DFT results

Task: estimate the r²SCAN result for Ti12Ir2CuNi (Fm-3).
Answer: theoretical band gap 0.00 eV

Q: What does revPBE0 give for MgGaAlS₃Se (P1, No. 1)?
A: The theoretical band gap is 4.64 eV.

Q: What does HSE give for Hf3Zr2WSi6C12 (P31m)?
A: The theoretical band gap is 0.00 eV.

Q: What does HSE12s give for the (1 1 0) facet of Co₂GaGe (Fm3̄m, No. 225) (thickness t = 8.1 Å)?
A: The theoretical band gap is 0.00 eV.

Q: What does r²SCAN give for Cd4HgSeTe4 (Imm2)?
A: The theoretical band gap is 0.62 eV.

Task: estimate the GGA-PBEsol result for the (0 0 1) facet of Ta₈Au (I4/mmm, No. 139) (thickness t = 3.4 Å).
Answer: theoretical band gap 0.00 eV

Task: estimate the rVV10 result for a two-dimensional (2D) nanosheet of SiSSe (P2₁/c, No. 14) (thickness 1 layer).
Answer: theoretical band gap 2.73 eV

Task: estimate the GGA-PBEsol result for a thin film exposing the (100) face of IrZn₈ (≈8-Å-thick layer, film plane {110} in the underlying cubic frame, outermost Zn exchanged for Cd).
Answer: theoretical band gap 0.00 eV

Task: estimate the HSE result for the (112̄0) facet of SrCaZn₂Si₂ (P3̄m1, No. 164) (thickness t = 8.4 Å).
Answer: theoretical band gap 0.82 eV

Task: estimate the WC result for TlO₃Cl (R3m, No. 160).
Answer: theoretical band gap 4.24 eV

Task: estimate the MN15-L result for ZnPbS₂ (P4/mmm, No. 123).
Answer: theoretical band gap 0.00 eV

Task: estimate the LDA result for CsHgFCl₂ (P2₁/m, No. 11).
Answer: theoretical band gap 2.46 eV

Task: estimate the rev-vdW-DF2 result for the (100) surface of Mg6RhAg (I4/mmm) (6.8 Å film).
Answer: theoretical band gap 0.00 eV

Task: estimate the HSE result for HfCoSi (I4/mmm).
Answer: theoretical band gap 0.00 eV

Task: estimate the GGA-PBEsol result for the (0 0 1) facet of BeTlCl₃ (C2/m, No. 12) (thickness t = 10.5 Å).
Answer: theoretical band gap 4.06 eV

Q: What does r²SCAN give for the (112̄0) facet of BaReF₆ (R3̄m, No. 166) (thickness t = 3.7 Å)?
A: The theoretical band gap is 2.48 eV.

Task: estimate the HSE result for NaPrO₂ (I4₁/amd, No. 141).
Answer: theoretical band gap 1.87 eV

Task: estimate the GGA-PBEsol result for In₂GaSb₃ (P4̄m2, No. 115).
Answer: theoretical band gap 0.00 eV

Q: What does HSE give for the (112̄0) facet of Ga₃Al₂P₂Sb₃ (R3m, No. 160) (thickness t = 8.3 Å)?
A: The theoretical band gap is 1.41 eV.

Task: estimate the r²SCAN result for a thin film exposing the (100) face of KNa₂VSe₄ (slab thickness of about 11 Å, indexed in the ordered cell, Se atoms nearest the surface replaced with Te).
Answer: theoretical band gap 0.88 eV

Q: What does SCAN give for In5P3S3 (Pmm2)?
A: The theoretical band gap is 1.09 eV.

Q: What does HSE give for the (100) surface of LuAu3 (Pmmn) (9.8 Å film)?
A: The theoretical band gap is 0.00 eV.

Task: estimate the DD-r²SCANH result for Na2TeF6 (P312).
Answer: theoretical band gap 7.38 eV

Task: estimate the HSE result for a thin film exposing the (100) face of Fr₂SnI₄ (slab thickness of about 12 Å, indexed in the ordered cell, I atoms nearest the surface replaced with Cl).
Answer: theoretical band gap 2.20 eV